Simulation summary

[r²SCAN+rVV10+SOC] Ta8Co2AlGa intermetallic (space group P422), biaxial ε∥ = -1%, (001) plane: electronic density of states near the Fermi level (within about 0.4 eV) = 0.739 states/eV per atom
[DFT (PBEsol)] tungsten molybdenum tantalum oxide (WMo2TaO8) (space group P2/m): electronic density of states near the Fermi level (within about 0.4 eV) = 0.420 states/eV per atom
[DFT (PBEsol)] nickel platinum silicide (NiPt3Si8) (space group Pm-3m), biaxial ε∥ = +2.4%, (110) plane: electronic density of states near the Fermi level (within about 0.4 eV) = 0.355 states/eV per atom, mean in-plane stress σ∥ (positive = tensile) = 3.973 GPa
[BEEF-vdW] CoPdB2 (space group P21/c), +1% uniaxial strain along [010]: electronic density of states near the Fermi level (within about 0.4 eV) = 0.476 states/eV per atom
[DFT (PBEsol)] MnFe2SiGe (space group P2/m): electronic density of states near the Fermi level (within about 0.4 eV) = 0.931 states/eV per atom, spin polarisation near the Fermi level = -23.97 %, largest single-site spin moment (m_max) = 2.484 μB
[vdW-DF2] Cr2Pt9Cu intermetallic (space group P4/mmm): electronic density of states near the Fermi level (within about 0.4 eV) = 1.084 states/eV per atom, spin polarisation near the Fermi level = 34.08 %, largest single-site spin moment (m_max) = 2.369 μB
[DFT (PBEsol)] FeCo2Ni2Pt intermetallic (space group Amm2), ordered, space group Amm2, 71% unlike pairs: electronic density of states near the Fermi level (within about 0.4 eV) = 1.044 states/eV per atom, spin polarisation near the Fermi level = -51.59 %, largest single-site spin moment (m_max) = 2.703 μB, ΔE vs. Cm order = 7.365 meV atom⁻¹
[mTASK] lutetium vanadium copper oxide (LuV4Cu3O12) (space group Im-3): electronic density of states near the Fermi level (within about 0.4 eV) = 0.328 states/eV per atom, spin polarisation near the Fermi level = 98.91 %, largest single-site spin moment (m_max) = 1.299 μB